Compound  Space group  Case  Functional  Result
Mg2Zn4SSe5  P3m1, no. 156  +1.6% biaxial strain in the (0001) plane, other dimensions held  DFT-PBE  average nearest-neighbor distance 2.497 Å; distance from magnesium to the closest atom in its first coordination shell 2.564 Å; distance from Mg to its farthest first-shell neighbor 2.622 Å
periclase (MgO)  -  +1.6% biaxial strain in the (111) plane, other dimensions held  DFT-PBE  average nearest-neighbor distance 2.146 Å; distance from magnesium to the closest atom in its first coordination shell 2.146 Å; distance from Mg to its farthest first-shell neighbor 2.146 Å
ScGa3O6  Cm, no. 8  -  DFT-PBEsol  average nearest-neighbor distance 1.920 Å; lattice constant b 3.049 Å; average nearest-neighbor distance at the 6-coordinate Sc site 2.111 Å
Sc2Nb2AuCu  Cm  +1.5% biaxial strain in the (001) plane, other dimensions held  DFT-PBEsol  average nearest-neighbor distance 2.740 Å; distance from gold to the closest atom in its first coordination shell 2.799 Å; distance from Au to its farthest first-shell neighbor 3.261 Å
ZnGeO2  Cmc21, no. 36  on the lattice of SnGeO2  rev-vdW-DF2  average nearest-neighbor distance 1.920 Å; average nearest-neighbor distance at the 4-coordinate Zn site 2.182 Å
Cu4InGa3O8  P-3m1  +2% biaxial strain in the (10-10) plane, other dimensions held  DFT-PBEsol  average nearest-neighbor distance 1.920 Å; distance from oxygen to the closest atom in its first coordination shell 1.871 Å; distance from O to its farthest first-shell neighbor 2.055 Å
KNaSe  P4/nmm, no. 129  on the lattice of NaAgSe  DFT-PBEsol  average nearest-neighbor distance 2.771 Å; average nearest-neighbor distance at the 4-coordinate K site 2.951 Å
Fe3Co4Ni2Si3  P-3m1, no. 164  +2% biaxial strain in the (0001) plane, other dimensions held  DFT-PBE  average nearest-neighbor distance 2.430 Å; distance from silicon to the closest atom in its first coordination shell 2.401 Å; distance from Si to its farthest first-shell neighbor 2.854 Å